First-principles data

## one Ti atom on defect-free freestanding single-layer 1T-ZrS<sub>2</sub>, TS for passing through the sheet
r2SCAN+rVV10 results
deformation energy of the sheet: 4.09 eV

## Ti solutes at the symmetric Σ11 (113)[1-10] tilt boundary in fcc Al, dopant on Al site, 7.56 dopant atoms/nm²
LAK + Landauer transport results
remark: the same calculation in r2SCAN missed its lab check on pure metals' clean boundaries; may not be converged
specific resistance added to the clean boundary's: 0.951 fΩ m²
specific resistance: 1.31 fΩ m²
mean electron reflection probability: 64.9 %
Landauer conductance per area: 0.4949 ×10¹⁵ S/m²